Task: estimate the PBEsol result for ordered Cs0.5K0.5Li2As0.5P0.5 (Pmm2, orthorhombic) (remark: doubtful).
Answer: mean electronic relative permittivity 6.262 and long-wavelength refractive index (mean over directions) 2.502